According to r²SCAN on HSE06 geometries, the (v_Mg + F_O) complex in MgO (space group Fm-3m) (charge +2, spin 3/2, about C2v symmetry, nucleus: O with 6 Mg at 2.04 to 2.14 Å, 2.95 Å from the atom with the most spin, mean of 2 alike) (remark: HSE06, which gave the structure, may spread the hole too far) has an e²qQ/h for ¹⁷O of -0.76 MHz and an integrated spin magnetization in the atom's Voronoi volume of 0.039 electrons. At the HISS level, an As DB (AsGaIn back-bonded) near Al2O3/In0.5Ga0.5As(001) with As termination (1.3 Å into the In0.5Ga0.5As from interface 1, the upper As-terminated (001) face of In0.5Ga0.5As against Al2O3, total charge 0, reaction: among the atoms of As-H + HCl, a step that breaks As-H and As-H and forms H-H) (remark: one path at one site in one model; a lower spin state wasn't relaxed; not checked against measurements) shows an energy of the reaction's starting structure, taking the isolated uncharged passivated site plus HCl in vacuum as zero of -0.83 eV and an energy of the final state with respect to the neutral passivated site alone and a free HCl molecule of 0.23 eV. At the HSE06 on r²SCAN geometries level, an O atom (bonded to 2 In and 1 Ga; 2.97 Å from the defect) at interstitial H (charge -1; as H on metal; nearest metals Ga at 1.7 Å, In at 2.1 Å, Ga at 2.5 Å, Ga at 3.1 Å and Ga at 3.4 Å) in a-InGaO (In:Ga = 1:2) (remark: such values missed their lab check; a learned potential made the glass; usually not the lowest form at this charge) shows a ¹⁷O quadrupole coupling C_Q (eQV_zz/h) of 5.89 MHz. According to r²SCAN on r²SCAN+rVV10 geometries, a surface Ge atom (bonded to 3 Ge, and to Al of the adsorbate; 0.3 Å below the adsorbate-free surface's top heavy atom; one of 2 alike) beside the adsorbed product of the step AlMe2* → AlMe* + Me* (earlier: AlMe3 monomer dissociates at its bond to Me) on adsorbate-free Ge(100) with buckled Ge-Ge dimers in a p(2×2) arrangement (adsorption density 0.78 nm⁻²) (remark: the product may have lower forms) has a Bader charge on Ge in the ground state of -0.54 e and a Bader charge on core-ionised Ge, counting the hole's positive charge of -0.78 e. At the TASK on r²SCAN geometries level, MgZnO2 in space group Pmc2₁ doped to 2.6×10²¹ cm⁻³ with Zr on the Zn sublattice (12.5% of sites) (non-SOC calculation, ordered alloy host at its undoped r2SCAN lattice constants, periodic neutral impurity array) (remark: not checked against measurements; the host is distorted throughout the cell; the valence band edge is ill-defined) shows a center of the conduction-band Zr d level relative to the valence band edge of 6.17 eV, a minimum energy E_min of the Zr d-derived band in the CB (vs. VBM) of 5.17 eV, a maximum energy of the Zr d band within the conduction band (VBM = 0) of 7.16 eV, an occupancy of the Zr d level in the conduction band of 0.0 % and a Zr character of the Zr d level in the conduction band of 59 %. At the DFT-PBEsol level, CoFe (space group Pm-3m) (under uniaxial tension along [111], all other stress components relaxed) (remark: not checked against measurements; approximate; only a few wavevectors were tested) shows a soft-phonon-limited theoretical strength (true stress) of 29.6 GPa and a relative elongation ΔL/L_0 at the first loss of stability of 19.4 %. At the DFT-r2SCAN level, crystalline AlP (F-43m) containing 6.25 S_P impurities per hundred P sites (1.5×10²¹ cm⁻³) (periodically repeated neutral dopants, lattice constants fixed at the undoped r2SCAN values, no SOC) (remark: the same calculation in HSE06 missed its lab check) shows an optical effective mass of the undoped host in the rigid-band approximation at the same electron concentration of 0.458 m₀ and an unscreened plasmon energy of the undoped host at matched electron density in the rigid-band approximation (RBA) of 2.14 eV. At the HSE06 ΔSCF on r²SCAN geometries level, the (Zr_Sc + Al_Sc) complex in cubic Sc2O3 (space group Ia-3) (charge -1, on the Sc site with 6 O at 2.12 Å and the Sc site with 6 O at 2.08 to 2.16 Å, atom: O with 1 Al at 1.99 Å, 2 Sc at 2.12 to 2.18 Å and 1 Zr at 2.22 Å, 2.0 Å from the defect) (remark: such values missed their lab check) shows an O 1s core-level binding energy shift from the defect-free crystal of -0.20 eV.